Computed values

Formula	Symmetry	System	Method	Lowest q = 0 optical phonon wavenumber at the r2SCAN+U level (negative for an unstable mode) [1/cm]	Highest Γ-point phonon frequency without LO-TO splitting (r2SCAN+U) [1/cm]	min ω$_{ph}$(q) over cell-doubling q (r2SCAN+U, < 0 if imaginary) [1/cm]	Imaginary soft-mode frequency from r2SCAN with a Hubbard U correction (most negative value, 0 if none) [1/cm]	Highest lattice vibrational frequency from r2SCAN with a Hubbard U correction [1/cm]	Average vibrational frequency from r2SCAN with a Hubbard U correction [1/cm]
MoLi$_{3}$O$_{4}$	Pc, #7	-	harmonic phonons (r²SCAN+U, with PBEsol+U's Born charges)	106	845	73	0	874	375
Ra2SrMoO6	C2/m	element: Sr	r²SCAN+U, harmonic	31	785	35	0	786	268